{"formula": "orthorhombic Sr2Mg5In3 intermetallic", "sg": "Ibam", "xc": "r2SCAN meta-GGA", "nearest neighbours (Mg–In) [Å]": 2.82, "nearest neighbours (Sr–Mg) [Å]": 3.52}
{"formula": "Sr2NiCu6Zn", "sg": "C2/m", "xc": "r2SCAN meta-GGA", "nearest neighbours (Cu–Cu) [Å]": 2.40, "nearest neighbours (Ni–Cu) [Å]": 2.41, "nearest neighbours (Cu–Zn) [Å]": 2.45, "nearest neighbours (Sr–Cu) [Å]": 3.05}
{"formula": "tetragonal La9Mg2In intermetallic", "sg": "P4/mmm", "xc": "r2SCAN meta-GGA", "nearest neighbours (La–La) [Å]": 3.44, "nearest neighbours (La–In) [Å]": 3.48, "nearest neighbours (La–Mg) [Å]": 3.53}
{"formula": "rhombohedral cesium rubidium palladium hydride CsRbPdH2", "sg": "R3m", "xc": "r2SCAN+rVV10", "nearest neighbours (Pd–H) [Å]": 1.66, "nearest neighbours (Rb–H) [Å]": 2.84, "nearest neighbours (Cs–H) [Å]": 3.00}
{"formula": "hexagonal FePt2 intermetallic", "sg": "P-62m", "xc": "r2SCAN meta-GGA", "nearest neighbours (Fe–Pt) [Å]": 2.59}
{"formula": "triclinic Rb7SmFe6O2(PO4)8", "sg": "P-1", "xc": "r2SCAN+U", "nearest neighbours (P–O) [Å]": 1.52, "nearest neighbours (Fe–O) [Å]": 1.90, "nearest neighbours (Sm–O) [Å]": 2.28, "nearest neighbours (Rb–O) [Å]": 2.77}
{"formula": "monoclinic ZnGaAl4 intermetallic", "sg": "P21/m", "xc": "r2SCAN meta-GGA", "nearest neighbours (Al–Al) [Å]": 2.79, "nearest neighbours (Zn–Al) [Å]": 2.79, "nearest neighbours (Ga–Al) [Å]": 2.81}
{"formula": "orthorhombic calcium chromium oxide CaCrO4", "sg": "Cmcm", "xc": "r2SCAN meta-GGA", "nearest neighbours (Cr–O) [Å]": 1.62, "nearest neighbours (Ca–O) [Å]": 2.34}
{"formula": "rhombohedral lutetium ruthenium oxide Lu6RuO12", "sg": "R-3", "xc": "r2SCAN meta-GGA", "nearest neighbours (Ru–O) [Å]": 1.95, "nearest neighbours (Lu–O) [Å]": 2.14}
{"formula": "LiTlMg2Cl6", "sg": "C2/c", "xc": "r2SCAN+rVV10", "nearest neighbours (Mg–Cl) [Å]": 2.31, "nearest neighbours (Li–Cl) [Å]": 2.32, "nearest neighbours (Tl–Cl) [Å]": 3.10}
{"formula": "LaCoAl", "sg": "P21/c", "xc": "r2SCAN meta-GGA", "nearest neighbours (Co–Al) [Å]": 2.38, "nearest neighbours (La–Co) [Å]": 2.44}
{"formula": "orthorhombic NH4PH2Se2", "sg": "Cmme", "xc": "r2SCAN+rVV10", "nearest neighbours (N–H) [Å]": 1.03, "nearest neighbours (H–P) [Å]": 1.41, "nearest neighbours (P–Se) [Å]": 2.16}